Computed values

* bulk diffusion of In in fcc Cu: DFT (PBEsol) (remark: the same calculation in r2SCAN missed its lab check) energy of In in the substitutional position above its ground-state configuration there 0.00 eV, energy difference between the substitutional In–vacancy pair on Cu sites and the most stable state of In there 0.96 eV